DFT results

At the r²SCAN level, Mg2FePt9 [P4/mmm] shows a density of states at the Fermi level of 0.81 per eV per atom. According to r²SCAN, PtZnSn [F-43m] has a density of states at the Fermi level of 0.36 per eV per atom. According to r²SCAN, TaCo2B2 [I4/mmm] has a density of states at the Fermi level of 0.49 per eV per atom. According to r²SCAN, Nb12VAl3 [Pmmm] has a density of states at the Fermi level of 1.05 per eV per atom. At the r²SCAN level, Ca2RhPtZn [Imm2] shows a density of states at the Fermi level of 0.34 per eV per atom. At the r²SCAN level, RhIrO4 [Cmmm] shows a density of states at the Fermi level of 0.45 per eV per atom. At the r²SCAN level, Ni10GeB3 [Fm-3m] shows a density of states at the Fermi level of 0.32 per eV per atom. According to r²SCAN, HfTiIr [Imma] has a density of states at the Fermi level of 0.67 per eV per atom. At the r²SCAN level, SrSn5 [Immm] shows a density of states at the Fermi level of 0.40 per eV per atom. At the r²SCAN level, Bi2MnRhO8 [Cmmm] shows a density of states at the Fermi level of 0.21 per eV per atom. At the r²SCAN level, Hf3NbRu4 [Pmmm] shows a density of states at the Fermi level of 0.47 per eV per atom. At the r²SCAN level, Ti8CN2 [C2/m] shows a density of states at the Fermi level of 0.40 per eV per atom. At the r²SCAN level, Ti5Rh4In [P4/mmm] shows a density of states at the Fermi level of 0.79 per eV per atom. According to r²SCAN, Ca2Pt5Cu2In [P4/mbm] has a density of states at the Fermi level of 0.39 per eV per atom. According to r²SCAN, pyrite-type OsSe2 has a density of states at the Fermi level of 0.017 per eV per atom. At the r²SCAN level, SrIr4B4 [P42/n] shows a density of states at the Fermi level of 0.51 per eV per atom. According to r²SCAN, Ag3Sc3SnSe8 [R-3m] has a density of states at the Fermi level of 0.029 per eV per atom. At the r²SCAN level, Zr5S2 [C2/c] shows a density of states at the Fermi level of 0.56 per eV per atom. According to r²SCAN, Hf4CuInN2 [P-6m2] has a density of states at the Fermi level of 0.40 per eV per atom. At the r²SCAN level, Au2MnSn [P4/mmm] shows a density of states at the Fermi level of 0.29 per eV per atom. At the r²SCAN level, CaHfAsP [R3m] shows a density of states at the Fermi level of 0.11 per eV per atom. At the r²SCAN level, Ti4MoC5 [R-3m] shows a density of states at the Fermi level of 0.21 per eV per atom. According to r²SCAN, U2Re2C3 [C2/m] has a density of states at the Fermi level of 0.49 per eV per atom. According to r²SCAN+U, CuCrTeO6 [P42nm] has a density of states at the Fermi level of 0.22 per eV per atom.